Calculated properties

r²SCAN+U predicts that VB2O4 [C2/c] has a largest spin magnetic moment in an atom-centered sphere of 2.18 μ_B. r²SCAN+U+rVV10 predicts that FrVI3 [P6_3/mmc] has a largest spin magnetic moment in an atom-centered sphere of 2.67 μ_B and an E(best non-AM order) − E(best AM order) of -0.9 meV per magnetic atom. DFT (r2SCAN) gives RaCmF5 [C2/c] a largest spin magnetic moment in an atom-centered sphere of 6.45 μ_B. DFT (r2SCAN) predicts that Zr3FeAu [Fmmm] has a largest spin magnetic moment in an atom-centered sphere of 0.42 μ_B. r²SCAN+U gives MnHfSnO6 [P4_2nm] a largest spin magnetic moment in an atom-centered sphere of 2.65 μ_B and an E(best non-AM order) − E(best AM order) of -5.9 meV per magnetic atom. r²SCAN+U predicts that KNiCl3 [P6_3cm] has a largest spin magnetic moment in an atom-centered sphere of 1.67 μ_B, an average spin splitting in the highest 1 eV of occupied states of 0.003 eV, an average spin splitting within 1 eV above the conduction band minimum of 0.002 eV and an E(best non-AM order) − E(best AM order) of 0.2 meV per magnetic atom. r²SCAN+rVV10 predicts that Tl3Bi2UTe6 [C2/m] has a largest spin magnetic moment in an atom-centered sphere of 2.79 μ_B. DFT (r2SCAN) predicts that Mn2Rh4Ir3 [C2/m] has a largest spin magnetic moment in an atom-centered sphere of 3.63 μ_B. DFT (r2SCAN) gives ZrNbO4 [P21/c] a largest spin magnetic moment in an atom-centered sphere of 0.45 μ_B and an E(best non-AM order) − E(best AM order) of -23 meV per magnetic atom. DFT (r2SCAN) predicts that Ti2CrPt2CuAl2 [P-4m2] has a largest spin magnetic moment in an atom-centered sphere of 0.46 μ_B. DFT (r2SCAN) predicts that SrNi3 [Cmcm] has a largest spin magnetic moment in an atom-centered sphere of 0.54 μ_B. r²SCAN+U+rVV10 predicts that WTeBr9 [P2_1/m] has a largest spin magnetic moment in an atom-centered sphere of 0.74 μ_B.